DFT results

Formula	Symmetry	System	Functional	Computed E_gap [eV]
Pb3CdSe4	I4/mmm	pressurized to 8 GPa	M06-SX	0.19
Nb3PtS8	P-3m1	-	LDA	0.00